Simulation summary

HfSiC2 [P63mc] / AM05 (remark: doubtful: it includes the strain energy of another functional's geometry) / formation enthalpy: 0.0 eV atom⁻¹
WSe2 [P42/mnm] / r2SCAN meta-GGA / formation enthalpy: -0.1 eV atom⁻¹ [lab value: WSe2 (P63/mmc): formation enthalpy = -190.2 kJ/mol (298.15 K, third-law evaluation of vapour pressures at 1173-1423 K, uncertainty 10 kJ/mol, Knudsen effusion)]
BaAl4Ge2Si [P4/mmm] / r2SCAN meta-GGA / formation enthalpy: -0.2 eV atom⁻¹
YSc4InN6 [P-3m1] / DFT (PBEsol) / formation enthalpy: -1.6 eV atom⁻¹
Sn2GeSi [I212121] / vdW-DF-C09 (remark: doubtful: it includes the strain energy of another functional's geometry) / formation enthalpy: 0.1 eV atom⁻¹
Ni5GaAs [P4/mmm] / AM05 (remark: doubtful: it includes the strain energy of another functional's geometry) / formation enthalpy: -0.3 eV atom⁻¹
BaZrAsPO8 [Cm] / r2SCAN meta-GGA / formation enthalpy: -2.7 eV atom⁻¹
CaAl2Te4 [P4/nbm] / DFT (PBEsol) / formation enthalpy: -0.8 eV atom⁻¹
La2NiRhGe6 [Amm2] / MACE-MPA-0 (machine-learned potential) / formation enthalpy: -0.7 eV atom⁻¹
Cd2HgBe2Se5 [R3m] / TM / formation enthalpy: -0.4 eV atom⁻¹
FeMnPt3Ni4 [Imm2] / MACE-MPA-0 (machine-learned potential) / formation enthalpy: -0.2 eV atom⁻¹
LaZnAs [P3m1] / vdW-DF-C09 / formation enthalpy: -0.8 eV atom⁻¹